Calculated properties

We ran MACE-MPA-0 (machine-learned potential) on HfZn$_{2}$O$_{4}$ (C2/m, monoclinic) and found that its enthalpy of formation is -2.44 eV atom⁻¹.
When HfAuNiZn (F-43m) is calculated with RPA@r2SCAN, the enthalpy of formation is -0.35 eV atom⁻¹.
We ran DFT-r2SCAN on SnB2O3Br2 (P31m) (remark: doubtful: it includes the strain energy of another functional's geometry) and found that its enthalpy of formation is -1.46 eV atom⁻¹.
When ordered Ba$_{0.25}$Sr$_{0.75}$SnO$_{3}$ (P4/mmm, tetragonal) is calculated with DFT-r2SCAN, the enthalpy of formation is -2.45 eV atom⁻¹.
When HInO2 (R3m) is calculated with RPA@r2SCAN, the enthalpy of formation is -1.53 eV atom⁻¹.
When Ba3SrTa2Se9 (P-3m1) is calculated with vdW-DF, the enthalpy of formation is -1.49 eV atom⁻¹.
We ran DFT-HSE06 on AlAuCsF$_{6}$ (C2, monoclinic) and found that its enthalpy of formation is -2.50 eV atom⁻¹.
We ran DFT-PBEsol on Cs2NaAlBrF5 (I4mm) and found that its enthalpy of formation is -2.85 eV atom⁻¹.